First-principles data

Q: What does r²SCAN give for CaIr (Pm-3m)?
A: The heat of formation is -0.1 eV atom⁻¹.